Calculations on tetragonal PbTeO3 with HSE06+D3 yield a calculated band-gap energy of 3.77 eV. Calculations on Zr5Ti7O24 (zirconium titanium oxide) [No. 7] with r²SCAN+rVV10 yield a calculated band-gap energy of 3.57 eV. Calculations on Ba3ZnO4 (barium zinc oxide) [No. 62] with HSE06 yield a calculated band-gap energy of 4.42 eV. Calculations on TiNbSbO6 [No. 33] with HSE06 yield a calculated band-gap energy of 3.16 eV. Calculations on AlAsO3 [No. 148] with HSE06 yield a calculated band-gap energy of 5.24 eV. Calculations on Cr2SiO4 [No. 70] with HSE06 yield a calculated band-gap energy of 4.11 eV. Experiment gives Fe (Fm-3m) a band gap of 0 eV (gamma, metallic, no gap). With r2SCAN, we obtain for fcc Fe [No. 225] a calculated band-gap energy of 0.00 eV. With GW (G0W0@HSE06), we obtain for Sr2Sn [Pnma] (start: HSE06) a calculated band-gap energy of 0.79 eV.